DFT results

Task: estimate the HSE result for a vacancy–strontium defect pair (Vac_O–Sr_Hf) in baddeleyite-type HfO2 (charge -1, spin 1/2, on the O site with 3 Hf at a mean 2.08 Å, about C1 symmetry, nucleus: Hf with 6 O at 2.05 to 2.18 Å, with the most spin) (remark: hardly checked against measurements for such a metal; the orbital term is left out, and may be large; the isotropic part lacks core polarization).
Answer: isotropic component of the ¹⁷⁷Hf hyperfine tensor 225 MHz and ¹⁷⁷Hf dipolar HFC A_dip (A∥ = A_iso + 2A_dip) 14.3 MHz

Q: What does r2SCAN on HSE06 geometries give for a vacancy–magnesium defect pair (Vac_O–Mg_Hf) in ordered Hf0.5Zr0.5O2 in Pc, monoclinic (polar orthorhombic phase, Hf and Zr in alternate (001) planes, charge +1, spin 1/2, on the O site with 2 Hf and 1 Zr at a mean 2.11 Å, about C1 symmetry, nucleus: Hf with 7 O at 2.03 to 2.28 Å, 3.16 Å from the atom with the most spin) (remark: this charge is never the stable one; the isotropic part lacks core polarization)?
A: The isotropic component of the ¹⁷⁷Hf hyperfine tensor is -0.86 MHz and the ¹⁷⁷Hf dipolar HFC A_dip (A∥ = A_iso + 2A_dip) is 0.24 MHz.

Task: estimate the PBEsol on HSE06 geometries result for a vacancy–titanium defect pair (Vac_O–Ti_Hf) in zircon-type HfSiO4 (charge +1, spin 1/2, about Cs symmetry, nucleus: Hf with 8 O at 2.11 to 2.27 Å, 3.62 Å from the atom with the most spin) (remark: hardly checked against measurements for such a metal; the isotropic part lacks core polarization).
Answer: isotropic component of the ¹⁷⁷Hf hyperfine tensor 12.3 MHz and ¹⁷⁷Hf dipolar HFC A_dip (A∥ = A_iso + 2A_dip) 0.50 MHz

Q: What does r2SCAN on HSE06 geometries give for a zinc–hafnium defect pair (Zn_Al–Hf_Al) in w-AlN (charge +1, spin 1/2, about Cs symmetry, nucleus: Hf with 5 N at 2.02 to 2.94 Å, part of the defect, 4.98 Å from the atom with the most spin) (remark: the isotropic part lacks core polarization)?
A: The isotropic component of the ¹⁷⁷Hf hyperfine tensor is 11.3 MHz and the ¹⁷⁷Hf dipolar HFC A_dip (A∥ = A_iso + 2A_dip) is 1.01 MHz.

Task: estimate the PBEsol on HSE06 geometries result for Hf on Al's site next to Hf on Al's site in α-Al2O3 in R-3c (charge +1, spin 1/2, about D3 symmetry, nucleus: Hf with 6 O at 2.01 to 2.15 Å, part of the defect and with the most spin, mean of 2 alike) (remark: hardly checked against measurements for such a metal; the orbital term is left out, and may be large; the isotropic part lacks core polarization).
Answer: isotropic component of the ¹⁷⁷Hf hyperfine tensor 35.2 MHz and ¹⁷⁷Hf dipolar HFC A_dip (A∥ = A_iso + 2A_dip) 7.39 MHz

Q: What does HSE give for Hf on Si's site next to Sn on Si's site in alpha-quartz SiO2 in P3221 (charge -1, spin 1/2, about C1 symmetry, nucleus: Hf with 4 O at 1.87 to 1.94 Å, part of the defect, 3.49 Å from the atom with the most spin) (remark: a lower, rearranged state exists; the isotropic part lacks core polarization)?
A: The isotropic component of the ¹⁷⁷Hf hyperfine tensor is 7.10 MHz and the ¹⁷⁷Hf dipolar HFC A_dip (A∥ = A_iso + 2A_dip) is 0.23 MHz.